{"compound": "TiGa3InSb5", "space_group": "R3m", "method": "PBEsol", "total magnetic moment per atom [μ_B/atom]": 0.10}
{"compound": "Mn2As", "space_group": "P4/nmm", "system": "+3% uniaxial strain along [100]", "method": "HSE06", "total magnetic moment per atom [μ_B/atom]": 2.95}
{"compound": "Mg2Mn2Ti", "space_group": "I4/mmm", "method": "r2SCAN+SOC", "remark": "doubtful", "total magnetic moment per atom [μ_B/atom]": 1.11}
{"compound": "SrRuFeB2", "space_group": "I-4m2", "method": "PBEsol", "total magnetic moment per atom [μ_B/atom]": 0.25}
{"compound": "RuMn2C6As6", "space_group": "P-31m", "method": "r2SCAN+SOC", "total magnetic moment per atom [μ_B/atom]": 0.67}
{"compound": "MoSeTe", "space_group": "P-3m1", "system": "with the lattice vectors of ZrSeTe", "method": "rVV10", "total magnetic moment per atom [μ_B/atom]": 0.67}
{"compound": "MoV2TiSe6", "space_group": "R3", "method": "r2SCAN", "remark": "doubtful", "total magnetic moment per atom [μ_B/atom]": 0.21}
{"compound": "K4CuP2S8", "space_group": "P-1", "method": "HSE06", "total magnetic moment per atom [μ_B/atom]": 0.07}
{"compound": "TiAl3-type Pd3V", "system": "+2% biaxial strain parallel to (001), zero out-of-plane strain", "method": "r2SCAN", "total magnetic moment per atom [μ_B/atom]": 0.40}
{"compound": "CoBaF6", "space_group": "R-3m", "method": "HSE06", "total magnetic moment per atom [μ_B/atom]": 0.62}
{"compound": "Co4Fe3Ge2", "space_group": "P-3m1", "method": "PBEsol+SOC", "total magnetic moment per atom [μ_B/atom]": 1.39}
{"compound": "MnNaSb", "space_group": "P4/nmm", "method": "PBEsol", "remark": "not the ground state", "total magnetic moment per atom [μ_B/atom]": 1.37}
{"compound": "Mo6Mn4CoPd", "space_group": "I4/mmm", "system": "on the lattice of V6Mn4CoPd", "method": "PBEsol", "total magnetic moment per atom [μ_B/atom]": 0.06}
{"compound": "Al2PdCuZr2", "space_group": "C2/m", "method": "r2SCAN", "remark": "doubtful", "total magnetic moment per atom [μ_B/atom]": 0.34}
{"compound": "Cu3SrO4", "space_group": "Cmmm", "system": "uniaxial [010] strain of -1%", "method": "r2SCAN", "total magnetic moment per atom [μ_B/atom]": 0.12}
{"compound": "Fe4Ca2B4ON", "space_group": "Cmmm", "method": "BEEF-vdW", "total magnetic moment per atom [μ_B/atom]": 0.41}
{"compound": "Ni3O8", "space_group": "R-3", "method": "PBEsol+SOC", "remark": "not the ground state", "total magnetic moment per atom [μ_B/atom]": 0.32}
{"compound": "L12 CrPt3", "space_group": "Pm-3m", "system": "+0.75% biaxial strain in the (110) plane", "method": "MS2", "total magnetic moment per atom [μ_B/atom]": 0.70, "measured": "unstrained CrPt3 (Cu3Au type, Pm-3m): saturation moment per atom = 0.545 μB (0 K, ordered state)"}
{"compound": "HgMnS2", "space_group": "Pmc2_1", "method": "PBEsol", "remark": "not the ground state", "total magnetic moment per atom [μ_B/atom]": 1.25}
{"compound": "Ga2Mn", "space_group": "P4/mmm", "method": "WC", "total magnetic moment per atom [μ_B/atom]": 0.47}
{"compound": "SnCo2Sc", "space_group": "Fm-3m", "system": "at a pressure of 10 GPa", "method": "optB88-vdW+SOC", "total magnetic moment per atom [μ_B/atom]": 0.26, "measured": "SnCo2Sc (Fm-3m) at ambient pressure: saturation moment per atom = 0.255 μB (at 4.2 or 5 K)"}
{"compound": "MnBaSb", "space_group": "P4/nmm", "method": "PBEsol", "remark": "not the ground state", "total magnetic moment per atom [μ_B/atom]": 1.31}
{"compound": "MoVSe3Te", "space_group": "P3m1", "system": "with the lattice vectors of TaMoSe3Te", "method": "PBEsol+SOC", "total magnetic moment per atom [μ_B/atom]": 0.15}
{"compound": "Fe3Mn", "space_group": "Pm-3m", "method": "HSE06", "total magnetic moment per atom [μ_B/atom]": 3.27}
{"compound": "Al3PdTi2", "space_group": "R-3m", "method": "PBEsol+SOC", "total magnetic moment per atom [μ_B/atom]": 0.26}
{"compound": "Co4Cr", "space_group": "I4/m", "method": "PBEsol+SOC", "remark": "doubtful", "total magnetic moment per atom [μ_B/atom]": 0.78}
{"compound": "RhFr2F5", "space_group": "P4/mmm", "system": "biaxial ε_∥ = -3%, (001) plane", "method": "r2SCAN", "total magnetic moment per atom [μ_B/atom]": 0.00}
{"compound": "GaInFeMn", "space_group": "Pmmm", "method": "LDA", "total magnetic moment per atom [μ_B/atom]": 1.08}
{"compound": "LiPd2Ni9", "space_group": "P-3m1", "method": "r2SCAN+rVV10", "total magnetic moment per atom [μ_B/atom]": 0.57}
{"compound": "AgCo2Ru", "space_group": "P3m1", "system": "at a pressure of 9 GPa", "method": "PBEsol", "total magnetic moment per atom [μ_B/atom]": 0.70}
{"compound": "Ni8Co", "space_group": "I4/mmm", "method": "PBEsol", "total magnetic moment per atom [μ_B/atom]": 0.75}
{"compound": "MoTeS4", "space_group": "P2/m", "method": "HSE06", "total magnetic moment per atom [μ_B/atom]": 0.33}